We ran r²SCAN+rVV10 on a wurtzite Al0.67Sc0.33N(0001) film sandwiched between two Mo(110) electrodes under short-circuit boundary conditions (8 cation planes thick, ordered alloy with zigzag chains of the rarer cation, bcc Mo strained to fit the film, abrupt single-domain model, with Ta in place of the metal of the electrode's first plane at its top interface, polarized away from the top interface, at the interface that the polarization points away from) (remark: not checked against measurements) and found that its area-normalised count of contacts from film scandium to electrode tantalum is 18.1 per nm², its min. contact length (film Sc to electrode Ta) is 2.80 angstrom and its avg. contact length, film Sc to electrode Ta is 3.40 angstrom.